Calculated properties

Q: What does r2SCAN meta-GGA give for HfBeB (I41md)?
A: The volumetric mass density is 9.77 g/cm^3, the energy relative to competing phases is 14 meV atom⁻¹, the E_coh per atom is 6.09 eV/atom and the total DOS at the Fermi energy is 0.36 per eV per atom.

Task: estimate the r²SCAN+rVV10 result for TlSnTe2 (R-3m).
Answer: net magnetization 0.00 μB/atom